Computed values

[a learned potential, on a structure that the potential relaxed and DFT didn't] SiPN3 in Cc: volume after relaxation with a machine-learning interatomic potential instead of DFT = 11.07 Å3/atom, MLIP formation energy (MLIP-relaxed structure, no DFT relaxation) = -0.746 eV atom⁻¹, machine-learned force field energy above the hull of competing phases (MLFF-optimised geometry, not optimised by DFT) = 7 meV atom⁻¹